Computed values

trigonal SrMnTeO6 (11-20) surface (P312), 7.6-Å-thick slab | DFT (PBEsol) | magnetic moment 0.33 μB/atom
cubic TbB6 (terbium boride) (Pm-3m), (111)-oriented surface, 7.1-Å-thick slab | DFT (PBEsol) | magnetic moment 0.85 μB/atom